DFT results

We ran PET-MAD-S 1.6 (machine-learned potential) on orthorhombic TiSiO4 (space group Cmmm, No. 65) (under biaxial strain of +1.5% in the (010) plane) and found that its minimum optical phonon frequency ω_min at the Γ point (imaginary modes negative) is -81.68 cm-1.

When a 2D form of WS2 is calculated with PBE0@PBE, the calculated band gap is 2.97 eV.

When orthorhombic Co3Mo3Ta2 (space group Amm2, No. 38) (external pressure of 5 GPa) is calculated with PBE, the longest Co–X distance (X = first-shell neighbor) is 3.115 Å and the volume change is -2.152 %.

As measured, NbLiO3 (R3c) has a formation enthalpy of -1338 kJ/mol. We ran PBE on monoclinic NbLiO3 (space group C2/c, No. 15) and found that its heat of formation is -2.53 eV atom⁻¹.

We ran PBEsol on anatase TiO2 (space group I41/amd, No. 141) (under biaxial strain of -3% in the (001) plane) and found that its strain energy is 17.52 meV per atom and its mean in-plane normal stress in the tension-positive convention is -8.049 GPa.

We ran PBE+U on tetragonal CoK3F5 (space group I4/mcm, No. 140) and found that its heat of formation is -2.75 eV atom⁻¹.

When unstrained MgTe (wurtzite, P63mc) is measured, a = 4.53, c = 7.38 Å and the density is 3.85 g/cm³. When wurtzite MgTe (under biaxial strain of +1.5% in the (0001) plane) is calculated with PBE, the a-axis length is 4.676 Å, the c is 7.406 Å, the theoretical density is 3.598 g/cm^3, the mean distance to the closest neighbouring atom is 2.826 Å, the shortest Te–neighbor distance in the first coordination shell is 2.826 Å and the longest Te–X distance (X = first-shell neighbor) is 2.838 Å.

When monoclinic Co4NaKSe4 (space group C2/m, No. 12) (under biaxial strain of +0.75% in the (001) plane) is calculated with SevenNet-l3i5 (machine-learned potential), the atomic volume is 19.5 Å³/atom.

When trigonal AlB2P3 (space group P3m1, No. 156) (-0.5% uniaxial deformation along [0001]) is calculated with PBE (remark: doubtful: the gap is so narrow that the bands may be inverted), the directionally averaged hole effective mass (harmonic mean) is 0.363 m₀.

We ran WC on Pt3Cd (space group Pm-3m) (remark: doubtful) and found that its mean carrier speed at the Fermi energy is 3.896 10⁵ m/s.

When HfSnS2Se2 (space group Pm) (+1% uniaxial strain along [001]) is calculated with PBE+D3(BJ), the longest Hf–X distance (X = first-shell neighbor) is 2.755 Å and the mean lateral strain ε_lat is -0.250 %.

We ran PBEsol+U on ThLa (space group Pm-3m) and found that its atomic volume is 31.9 Å³/atom.